Simulation summary

Crystal & Space group & Functional & CBM effective mass [m_0] \\
\hline
Zn$_{2}$MgCl$_{6}$ & Ibam, no. 72 & r2SCAN+rVV10 & 0.47 \\
MnBeRb$_{2}$S$_{4}$ & Fddd, no. 70 & r2SCAN+rVV10 & 4.20 \\
TiMnLiO$_{4}$ & C2/c, no. 15 & r2SCAN+U & 2.40 \\
Ca6Au2N3Cl & P-3m1 & r²SCAN & 0.24 \\
C$_{9}$H$_{6}$BrClO & P2$_{1}$/c, no. 14 & r2SCAN+rVV10 & 2.50 \\
AgLaCa$_{2}$Te$_{4}$ & P2/m, no. 10 & r2SCAN+rVV10 & 0.45 \\
NH$_{4}$Al(CO$_{3}$)(OH)$_{2}$ & Pnma, no. 62 & r2SCAN+rVV10 & 0.62 \\
Cr$_{2}$Sc$_{2}$O$_{7}$ & C2/m, no. 12 & r2SCAN+U & 4.20 \\
K3SeBrF6 & P4/mbm & r²SCAN & 2.80 \\
La$_{5}$KS$_{8}$ & I$\bar{4}$, no. 82 & r²SCAN & 0.92 \\
LaRhSbO6 & P312 & r²SCAN & 7.20 \\
TiF$_{4}$ & P2$_{1}$/c, no. 14 & r2SCAN+rVV10 & 5.00 \\